DFT results

r2SCAN meta-GGA gives YIr2PtGa2 (Cmmm) an average volume per atom of 17.2 Å³ per atom. DFT (PBE) predicts that BaCr2F7 (Imma) has a ρ of 3.72 g cm⁻³, a cohesive energy per atom of 4.73 eV per atom and a Fermi-level density of states of 0.28 per eV per atom. r2SCAN+rVV10 predicts that GeP2S (Pmn21) has an average volume per atom of 21.2 Å³ per atom. r2SCAN+rVV10 predicts that NaCrCl2 (P2/c) has a computed direct band gap of 1.67 eV. r2SCAN+U+rVV10 predicts that Rb2AgFeCl6 (P-3m1) has an average volume per atom of 26.8 Å³ per atom. r2SCAN meta-GGA predicts that Co2NaO4 (Fd-3m, No. 227) has a ρ of 4.87 g cm⁻³, a decomposition energy ΔEd (compound minus competing phases) of 118 meV/atom, a cohesive energy per atom of 4.47 eV per atom and a Fermi-level density of states of 0.64 per eV per atom. r2SCAN+D4 predicts that GeH4 (C2221, No. 20) has a computed direct band gap of 3.63 eV. r2SCAN meta-GGA gives Os4CeB4 (P42/n, No. 86) a ΔEf of -0.47 eV per atom.